Simulation summary

We ran r2SCAN meta-GGA on an In atom (bonded to 5 O at 2.05 to 2.19 Å) in low-density amorphous structure of InGaZnO$_{4}$ at 4.75 grams per cubic centimetre (defect-free, quenched sample 1) (remark: such values missed their lab check, which had only other elements; a learned potential made the glass) and found that its quadrupole coupling constant C_Q of ¹¹⁵In is 331 MHz and its EFG asymmetry parameter η is 0.18.